First-principles data

formula	symmetry	case	theory	remark	surface energy [J/m2]
Ca2IrPdZn	Imm2	(100) surface, 6.2 Å film	HSE	doubtful: it includes the strain energy of another functional's geometry	1.15
lithium cadmium borate(001) slab	P-1	16.5 Å film	PET-OMAD-S (machine-learned potential)	-	0.31
Ta2NbW5(100) slab	I4/mmm	4.5 Å film	r²SCAN	-	3.18
BaRuRhP2(100) slab	I-4m2	7.9 Å film	r²SCAN	-	1.38
MgAg2Cu(100) slab	I4/mmm	6.0 Å film	r2SCAN+D3(BJ)	-	1.44
Nb4GeSe8(001) slab	F-43m	10.4 Å film	vdW-DF-C09	doubtful: it includes the strain energy of another functional's geometry	0.60
Ag7Zn2Ga2	Imm2	(010) surface, 11.7 Å film	vdW-DF2	doubtful: it includes the strain energy of another functional's geometry	0.30
CaZnAl	Imm2	(100) surface, 4.5 Å film	SevenNet-l3i5 (machine-learned potential)	-	0.72
TaNb4Se2S2(001) slab	C2/m	20.8 Å film	rev-vdW-DF2	doubtful: it includes the strain energy of another functional's geometry	0.92
Ba2SnBi2(100) slab	P4/mbm	16.8 Å film	r2SCAN+SOC	doubtful: it includes the strain energy of another functional's geometry	0.28
Ta2Ru(110) slab	P4/mmm	6.7 Å film	r²SCAN	-	2.66
MgZrPdCu(110) slab	F-43m	11.3 Å film	DFT-LDA	doubtful: it includes the strain energy of another functional's geometry	1.60
Ir2Pd3(10-11) slab	R-3m	7.1 Å film	HSE	doubtful: it includes the strain energy of another functional's geometry	2.07
Ga3Al2Sb5(100) slab	C2	19.4 Å film	GGA-PBEsol	-	0.73
GaAlAs2(100) slab	Imm2	7.4 Å film	DFT-LDA	doubtful: it includes the strain energy of another functional's geometry	0.66
Bi3AsS3	P21/m	(010) surface, 4.1 Å film	HSE	-	0.19
Sn5As4P(100) slab	I4/mmm	8.0 Å film	GGA-PBEsol	-	0.58
PdAuSn(110) slab	I4mm	15.0 Å film	GGA-PBEsol	-	0.62
TaMo(100) slab	C2/m	7.9 Å film	PET-MAD-S 1.6 (machine-learned potential)	-	3.15
CsHgBrI2	P21/m	(010) surface, 16.8 Å film	SCAN	doubtful: it includes the strain energy of another functional's geometry	0.08
AuSn2Sb(10-10) slab	R-3m	4.8 Å film	GGA-PBEsol	-	0.46
YIr2GaSi(100) slab	P4/nmm	10.2 Å film	HSE	doubtful: it includes the strain energy of another functional's geometry	1.81
YHfSb	P4/nmm	(100) surface, 8.5 Å film	r2SCAN+rVV10	doubtful: it includes the strain energy of another functional's geometry	1.61
TaWMo2C4(11-20) slab	P3m1	5.8 Å film	HSE	doubtful: it includes the strain energy of another functional's geometry	3.59